According to WC, a substitutional silver impurity at the strontium site (Ag_Sr) in orthorhombic SnSrO3 (space group No. 62) (substituted fraction x = 1/8) has a net spin moment of the cell of 1 μB and a largest spin moment on one atom of 0.339 μB.
According to r2SCAN meta-GGA, a substitutional gadolinium impurity at the tantalum site (Gd_Ta) in wolframite-type TaGaO4 (substituted fraction x = 1/4) has a net spin moment of the cell of 5 μB and a largest spin moment on one atom of 6.840 μB.
At the DFT (PBEsol) level, a substitutional magnesium impurity at the indium site (Mg_In) (site 2 of 5) in GaIn5P3As3 (space group No. 6) (substituted fraction x = 1/10) (remark: doubtful) shows a net spin moment of the cell of 0.312 μB and a largest spin moment on one atom of 0.040 μB.
According to DD-RSH-CAM, the neutral cesium vacancy (V_Cs) in cubic CdCsCl3 (space group No. 221) (35-atom supercell) (remark: doubtful) has a net spin moment of the cell of 0.250 μB and a largest spin moment on one atom of 0.014 μB.